Computed values

## non-crystalline In–Ga–Zn oxide with [In]:[Ga]:[Zn] = 2:3:1, Zn atom (neighbours O at 1.95, 1.96, 1.99 and 2.05 Å; nearest metal Ga at 2.99 Å), melt-quench model no. 7, without defects
HSE06 ΔSCF on r2SCAN geometries results
remark: not checked against measurements; a learned potential made the glass
core-level Zn 2p binding-energy shift (relative to its element's mean in the defect-free film): -0.06 eV

## reduced-density amorphous InGaZnO₄ (ρ = 4.75 g cm⁻³), Zn atom (neighbours O at 1.92 and 1.94 Å; H at 1.53 Å; nearest metal Zn at 2.87 Å; 1.53 Å from the defect) at an O vacancy with one H 3.0 Å away (charge -1; as H on metal; the missing O was bonded to 2 In and 1 Zn; the metals nearest to the vacant site are In at 1.4 Å, In at 2.4 Å, Zn at 2.6 Å, Ga at 3.1 Å and In at 3.7 Å)
LAK ΔSCF on r2SCAN geometries results
remark: not checked against measurements; a learned potential made the glass; metals trap two of the electrons, and in HSE06 such forms are almost never as stable as charge +1; without the cell's charged background, about 0.2 eV higher per unit of positive charge
core-level Zn 2p binding-energy shift (relative to its element's mean in the defect-free film): -0.80 eV